Simulation summary

[LC-ωPBE-D3(BJ)/SMD//B3LYP-D4] the aqueous cleavage of the Si-N bond of Si(NH2)3-N(SiH3)2 (a cluster model of silicon nitride) by water (helped by F⁻), 3 further explicit waters, etchant at 1 mol/L, associative path (remark: this method missed its lab check; the change with temperature is unreliable; ωB97M-V's Si-N barriers are far below those from measured etch rates): log₁₀(k_TST/s⁻¹) per bond (80 °C, [etchant] = 1 M) = -1.8
[PBE0-D3(BJ)/SMD//B3LYP-D4] aqueous cleavage of the Hf-O bond of Hf(OH)3-OTi(OH)3 (a cluster model of doped or mixed HfO2) by HF2⁻, with 3 extra explicit water molecules and 1 M etchant, route where the new group first attaches to the metal (remark: this method missed its lab check; the change with temperature is unreliable; another path, with a much lower barrier, may be taken instead; the metal has fewer neighbors than in many solids, so may react far more easily than its film; the metal may hold too few waters; ωB97M-V's barriers on metals are below measured ones; forms with a further bridge, which can be much lower, were left out): log₁₀(k_TST/s⁻¹) per bond (80 °C, [etchant] = 1 M) = 3.4